{"formula": "O-vacancy defect in low-density a-InGaZnO4 (5.24 g cm⁻³)", "case": "independent structural model 7 with 168 atoms", "xc": "HSE06 (relaxed in HSE06) + transition-state theory with r2SCAN prefactors", "remark": "a learned potential made the glass; not checked against measurements; corrected for the glass's own relaxation; a lower path may be missing", "log₁₀(D / cm² s⁻¹) at 100 °C for E_F = E_CBM, including trapping at q = 0": -25.0, "log₁₀(D / cm² s⁻¹) at 200 °C for E_F = E_CBM, including trapping at q = 0": -19.7, "log₁₀(D / cm² s⁻¹) at 300 °C for E_F = E_CBM, including trapping at q = 0": -16.3, "log₁₀(D / cm² s⁻¹) at 400 °C for E_F = E_CBM, including trapping at q = 0": -13.9}